{"formula": "SiH3(NiPr2)/Ti(0001), clean surface", "case": "coverage 0.84 per nm², intact", "xc": "rev-vdW-DF2", "remark": "the program warned about an electronic state; at best metastable, as a reacted form is lower in r2SCAN+rVV10", "shortest bond from adsorbate C to surface Ti [Å]": 2.67}